Computed values

According to DD-PBE0 on r2SCAN geometries, an additional magnesium atom in the amorphous Si2N2O matrix (charge state 0, averaged over cells) (remark: not checked against measurements; a learned potential made the glass; a lower path may be missing; the guest binds to a flaw of the glass in some cells) has a barrier to migrate 10 Å from its lowest site of 3.31 eV.